Calculations on CH4N2Se (space group P4/nmm) (at 0.5 GPa) with SOGGA11 yield an electron effective mass of 1.05 m0.

With AM05, we obtain for AgScSe$_2$ (space group P$\bar{3}$m1) (+2.25% (10$\bar{1}$0) biaxial strain, out-of-plane dimension fixed) (remark: doubtful) an electron effective mass of 0.51 m0.

With DFT-r2SCAN, we obtain for TaSrAsO$_6$ (space group P312) an electron effective mass of 0.63 m0.

With r2SCAN+D4, we obtain for C$_6$FI$_2$N$_3$O$_6$ (space group C2) (under an applied pressure of 2 GPa) (remark: doubtful) an electron effective mass of 3.81 m0.

Calculations on MgNiO2 (space group Pmmm) with DFT-PBEsol yield an electron effective mass of 1.04 m0.

With GAM, we obtain for Mg$_3$AsCl$_3$ (space group Pm) an electron effective mass of 0.31 m0.

Calculations on Pb4HgS5 (space group R-3m) with DFT-PBEsol (remark: doubtful) yield an electron effective mass of 0.17 m0.

With DFT-PBEsol, we obtain for Ba2SiTeSe3 (space group P21/m) an electron effective mass of 0.50 m0.

With DFT (LDA), we obtain for Na$_2$GeMoN$_4$ (space group I$\bar{4}$) an electron effective mass of 0.72 m0.

Calculations on NiSeO3 (space group Pnma) with r2SCAN+rVV10 (remark: not the ground state; doubtful) yield an electron effective mass of 2.26 m0.

With DFT-r2SCAN, we obtain for CrNaTe$_2$ (space group P$\bar{3}$m1) (remark: doubtful) an electron effective mass of 0.34 m0.

With DFT-r2SCAN, we obtain for RbBrI$_6$ (space group R$\bar{3}$m) (cell parameters taken from KBrI$_6$) an electron effective mass of 0.23 m0.